Simulation summary

DFT (r2SCAN) gives Zr4Al3C6 (P6_3/mmc) (at 10 GPa) an electronic density of states near the Fermi level (within about 0.4 eV) of 0.084 states/eV per atom.

DFT (r2SCAN) gives Sc5YN6 (P4/mmm) a min. optical phonon freq. at Γ (imag. as negative) of 121.1 1/cm.

DFT-PBEsol gives Ga4AlBSb6 (Cm) a crystal density of 5.428 g/cm³, an avg. NN distance rNN of 2.523 Å, a cell parameter a of 15.73 Å, a b-axis lattice constant of 4.207 Å, a lattice parameter c of 10.06 Å and an angle between the a and c axes of the conventional cell of 105.8 °.

r²SCAN+rVV10 predicts that W2CSi (R-3m) has a volume per atom of 12.6 Å³/atom.